## ZnGeF4 [P-1]
HSE results
optical permittivity ε$_{opt}$: 2.68
index of refraction (n): 1.64
birefringence δ: 0.062
normal-incidence reflectivity from ε$_{∞}$: 0.058
electronic polarizability: 6.71 Å³ per formula unit